| Crystal | Case | Method | Remark | Result |
|---|---|---|---|---|
| (101)-oriented alpha-cristobalite SiO2 with a silanol number of 4.9 OH/nm2 (all single silanols) | reaction O-AlMeCl* + N2H4 → O-AlCl(NHNH2)* + CH4 (co-reactant's ligand exchange; following O-H* + AlMe2Cl → O-AlMeCl* + CH4; the grafted Al is bonded to one O and one OH of the surface), computational cell spanning 1.63 nm^2 | RPBE//r2SCAN+rVV10 | not checked against measurements; includes a rearrangement of the surface | reactant adsorption energy (negative if bound) -0.87 eV |
| otherwise hydrogen-terminated Ge(110) surface | reaction Si2Cl6(g) → SiCl3* + SiCl3* (dissociative adsorption) at two bonded surface atoms (bare Ge and bare Ge), 1.36 nm² simulation cell | r2SCAN+rVV10 | not checked against measurements | adsorption energy before reaction (negative if bound) -0.44 eV; energy of reaction, from isolated reactants to product -1.51 eV |
| iodine-passivated Si(100)-2×1 surface with one iodine atom on each dimer atom | etch step (*Si)2(*SiI)SiI + MeOH(g) → (*Si)2(*SiI)Si(OCH3) + HI(g) (MeOH replacing I), lateral cell size: 1.18 nm² | rev-vdW-DF2//r2SCAN+rVV10 | not checked against measurements; includes the strain of a crowded layer | reactant adsorption energy (negative if bound) -0.23 eV; overall reaction energy (isolated reactants to isolated products) 0.11 eV; ΔE on going from isolated reactants to isolated products at the preferred site among those tested 0.02 eV |
| amorphous Si3N4 surface terminated with 4.3 NH2 and 4.3 NH per nm² | etch step (*N)2Si(OH)2 + H2O(g) → (*N)Si(OH)3 + *NH (H2O breaking the Si-N back bond, with a neighbouring group of the surface as the proton's relay; once the site has reacted with 1 H2O), Si site with initial bond lengths Si-O 1.65, 1.66 Å and Si-N 1.74, 1.74 Å, breaking the 1.74 Å bond, 1.16 nm² cell | r2SCAN+rVV10 | not checked against measurements; one patch of a glass that a learned potential made; one site of one small amorphous model; the surface is metastable, as it has a lower form | reactant adsorption energy (negative if bound) -0.77 eV; relative energy of the product at the best site found (separated reactants as zero) -1.45 eV |